Calculated properties

With HSE06, we obtain for wakefieldite (VYO4) ((100) in-plane biaxial strain of +1%) a mean electron mass of 1.10 electron masses.
With r2SCAN+D3(BJ), we obtain for SnO (Pmn2_1, #31) a mean electron mass of 0.35 electron masses.
With HSE06+D3, we obtain for Pt2ZrSe6 (C2/m, #12) a mean electron mass of 0.56 electron masses.
Calculations on C14H12N2O4 (P-1) with rVV10 (remark: doubtful) yield a mean electron mass of 3.40 electron masses.
Calculations on C2H6Cd (P2_1/c, #14) (sheared by +6.75% between the [010] and [100] axes) with HSE06+D3 yield a mean electron mass of 0.92 electron masses.
Calculations on PbH3Br (Cmc2_1, #36) (at 7.5 GPa) with rVV10 yield a mean electron mass of 0.24 electron masses.
With HSE06, we obtain for CdLaCsCl6 (P312, #149) a mean electron mass of 0.71 electron masses.
Calculations on MnBr2 (C2/m, #12) with rVV10 (remark: doubtful) yield a mean electron mass of 1.80 electron masses.
With r2SCAN, we obtain for VMgO3 (Cmcm, #63) ((100) in-plane biaxial strain of +0.8%) a mean electron mass of 2.32 electron masses.
Calculations on C14H14Cl2N2OZn (P-1, #2) with r2SCAN (remark: doubtful) yield a mean electron mass of 5.27 electron masses.
Calculations on MoZn2O4 (C2/c, #15) (+2.4% strain applied along the [010] axis) with WC (remark: doubtful) yield a mean electron mass of 0.49 electron masses.
With HSE06, we obtain for AlSiO3 (P-31m, #162) (+1.5% equibiaxial strain in (0001), other strain components zero) a mean electron mass of 1.03 electron masses.